Simulation summary

Formula; Space group; Case; Method; Remark; Result; expt.
spinel nickel germanate; -; -; hybrid DFT (HSE06); without LO-TO splitting; ω_max(Γ) 771 cm-1; -
barium aluminum tantalate; No. 225; -; r2SCAN+D3(BJ)-ATM; -; V/N 12.6 Å^3/atom; -
CaCdSe2; No. 166; on the lattice of CaMgSe2; PBE0; -; theoretical bandgap 3.46 eV; -
half-Heusler HfPtGe; -; -; PET-OMAD-S (machine-learned potential); -; "v_L (polycrystal) 4.249 km s⁻¹; polycrystalline shear wave velocity 2.121 km s⁻¹; θ_D from the mean sound velocity 265.6 K"; -
Sr2Cr2OSe2F2; No. 139; at 12 GPa; PET-OMat-S (machine-learned potential); -; V/N 15.9 Å^3/atom; -
rhombohedral KNbO3; R3m; -0.75% uniaxial strain along [1-100]; DFT (r2SCAN); -; "lowest zone-center optical phonon frequency (negative if imaginary) 81.73 cm-1; ε_∞ (isotropic average) 4.890; directionally averaged long-wavelength refractive index 2.211"; unstrained KNbO3 (Amm2): electronic permittivity = 4.5 (single crystal, at 1060 nm, square of refractive index at 1.06 um), refractive index = 2.33 (at 633 nm)
Mo2SSe2Te; P3m1; -; BEEF-vdW; -; formation energy -0.36 eV/atom; -
LiSr2CuO4; No. 123; -; HSE03+SOC; -; m_e* 1.16 m_0; -
ordered Ba0.2Sr0.2Ca0.6Te; No. 8; -; DFT (r2SCAN); -; V/N 35.8 Å^3/atom; -
InAl2GaBAs5; No. 8; +3% biaxial strain in the (001) plane; revPBE0; -; theoretical bandgap 1.95 eV; -
Sr2CuO4; No. 139; -; MACE-MPA-0 (machine-learned potential); -; V/N 13.6 Å^3/atom; -
ordered Hg0.5Mg0.5Se; No. 26; +3.6% biaxial strain in the (001) plane; DFT-PBEsol; without LO-TO splitting; ω_max(Γ) 256 cm-1; -
NiPtB2; No. 119; at 4.5 GPa; DFT (r2SCAN); -; "unit-cell edge length a 3.612 Å; lattice constant c 7.401 Å; volumetric mass density 9.473 g/cm3; mean nearest-neighbour (NN) spacing 1.874 Å; average Ni-site bond length (4 nearest neighbors) 2.070 Å"; -
CsVSSe2; No. 2; -; MACE-MPA-0 (machine-learned potential); -; formation energy -0.93 eV/atom; -
YSc3C2S2; P3m1; -; DFT-PBEsol; -; theoretical bandgap 0.00 eV; -
RhAl3; No. 223; -; PBEsol+DMFT; -; "largest persistent d-electron local moment in the paramagnet 0.040 μB; largest unscreened (instantaneous) d-shell local moment 1.147 μB; ratio of the quasiparticle effective mass to the band mass 1.041"; -